Simulation summary

cesium gold iodide Cs3Au2I (space group P4/mmm, No. 123), zinc substitutional on gold, 12.5% Zn doping | HSE06 (remark: doubtful: a missing or small moment may come from starting with too little spin, or none) | calculated widest band gap in the vicinity of the Fermi level: 1.584 eV | net spin magnetic moment per cell: 0.000 Bohr magnetons | maximum site-projected spin moment: 0.000 Bohr magnetons
scandium silver arsenide ScAgAs2 (space group P4/nmm, No. 129), (101) surface, 10.7-Å-thick slab | LDA | WF: 3.74 eV
V2TaNbO8 (space group Immm), (010) surface, 9.8 Å film | r2SCAN | magnetic moment: 0.33 μ_B/atom
ordered InSbSe1.5Te1.5 (space group C2/m, No. 12), two-dimensional structure, 1-layer | MVS | density of states within about 0.2 eV of the Fermi energy: 0.264 states/eV per atom
cubic PdSe2 | MVS | density of states within about 0.4 eV of the Fermi energy: 0.573 states/eV per atom
intermetallic TaPd (space group P4/nmm, No. 129), beryllium substitutional on palladium, substituted fraction x = 1/16 | r2SCAN | energy of substitution: 1.16 eV
Zn2InPN4 (space group Pmn21, No. 31), iron substitutional on zinc, substituted fraction x = 1/8 | r2SCAN | net spin magnetic moment per cell: 4 Bohr magnetons | maximum site-projected spin moment: 3.286 Bohr magnetons
BiInSb2Se6 (space group Cm, No. 8), two-dimensional structure, 2-layer stack | r2SCAN+D3(BJ) (remark: doubtful) | ionization potential (IP): 5.36 eV
ordered AgTlS1.5Se0.5 (space group P1, No. 1) | r2SCAN | volume: 26.5 Å³/atom
Fe2PdPtTe8 (space group C2/m) | PBEsol | density of states within about 0.4 eV of the Fermi energy: 0.709 states/eV per atom | spin polarization near the Fermi level: -31.80 % | maximum site-projected spin moment: 0.744 Bohr magnetons | formation energy referenced to the P2/m phases of FePdTe4 and FePtTe4: 0.928 meV/atom
(100)-oriented Sc5AsSe5 surface (space group C2/m, No. 12), 11.4-Å-thick slab | r2SCAN+D3(BJ)-ATM+SOC | density of states within about 0.2 eV of the Fermi energy: 0.533 states/eV per atom
intermetallic Mg3La4Ag (space group P4/mmm, No. 123), neutral lanthanum vacancy (8-fold site), supercell of 32 atoms | HSE06 | density of states within about 0.4 eV of the Fermi energy: 0.878 states/eV per atom